Simulation summary

| Compound | Symmetry | System | Method | Remark | Work function [eV] |
|---|---|---|---|---|---|
| AlTi3Zn | Cmcm | (110) surface, 7.6 Å thick | vdW-DF-cx | - | 3.74 |
| RuTa | - | (010) slab, approximately 10 Å thick | PBEsol | - | 4.27 |
| FeIr2Ti3 | P4/mmm | (101) surface, 11.2 Å thick | r²SCAN | - | 3.60 |
| Co2SnU2 | P4/mbm | (100) surface, 10.8 Å thick | PBEsol+SOC | - | 3.36 |
| IrSi3Th | I4mm | (100) surface, 4.2 Å thick | PBEsol | - | 4.46 |
| AgCu3 | P4/mmm | (110) surface, 9.5 Å thick | HSE06 | - | 4.20 |
| VMo3 | Immm | (010) surface, 6.5 Å film | HSE06 | - | 4.77 |
| MgNiRh2 | I-4m2 | (100) surface, 3.7 Å thick | HSE06 | - | 4.20 |
| Cu5Sb | - | (010) slab, thickness of about 8 Å, with substitution of the outermost Sb by Pb | HISS | - | 4.45 |
| AsCrPd | Pnma | (010) surface, 7.5 Å thick | HSE06 | - | 4.60 |
| Ca5RhPd4 | P4/mmm | (110) surface, 5.0 Å film | HSE06 | doubtful | 2.73 |
| O3PdSe | - | neutral Pd vacancy (V_Pd) in a sheet, 40-atom supercell | BLYP | - | 5.38 |
| Cu2NiRu | R3m | (11-20) surface, 7.7 Å thick | r²SCAN | doubtful: the cells may be in different spin or electronic states, so their differences needn't come from the stated change | 4.42 |
| TaNbMoMn | F-43m | (110) surface, 6.6 Å film | HSE06 | - | 4.62 |
| Cu2F6La | C2/m | (010) surface, 6.1 Å thick | PBEsol | - | 5.24 |
| NNbTa | P21/m | (001) surface, 10.8 Å thick | r²SCAN | - | 3.72 |
| Ge4Ir2LaSr | Amm2 | (010) surface, 8.8 Å thick | HSE06 | - | 3.56 |
| C2Ta2V | - | (11-20) slab, thickness: approx. 9 Å, indexing: ordered cell, substitution: Ti for outermost Ta | HSE06 | - | 3.29 |
| IrN3Sr3 | P63/m | (0001) surface, 7.9 Å thick | r2SCAN+D3(BJ) | - | 2.83 |
| Al2NiTi | P4/mmm | (110) surface, 6.0 Å thick | HSE06 | - | 4.36 |
| Li2SiZn | F-43m | (110) surface, 8.5 Å thick | HSE06 | doubtful | 3.03 |
| TiMoC | - | (11-20) film, about 8 Å thick, with Zr for the outermost Ti | optB88-vdW | - | 3.18 |
| RuTa8 | I4/mmm | (110) surface, 20.7 Å thick | r2SCAN+SOC | - | 4.88 |
| Al3Mn4Ta | P4/mmm | (110) surface, 8.5 Å thick | r2SCAN+rVV10 | - | 4.70 |
| B4Ir4La | P42/n | (001) surface, 4.0 Å thick | MS0 | - | 4.56 |
| BaAu6Ge | R-3m | (10-10) surface, 9.8 Å film | WC | - | 3.59 |
| CrMo | Pm-3m | (110) surface, 6.3 Å thick | r²SCAN | - | 4.75 |
| C4MoNb2W | P3m1 | (11-20) surface, 7.4 Å thick | PBEsol | - | 4.04 |
| Sc3Zn4Si2 | P-62m | (10-10) surface, 5.6 Å film | HISS | doubtful | 3.53 |
| AlB2 | P6/mmm | (10-11) surface, 10.2 Å thick | HISS | doubtful | 4.27 |
| La2RhPtP2 | P-6m2 | (11-20) surface, 4.1 Å film | r2SCAN+D3(BJ) | - | 3.56 |
| ScZrSnC | P-6m2 | (11-20) surface, 6.7 Å film | HSE03 | - | 3.07 |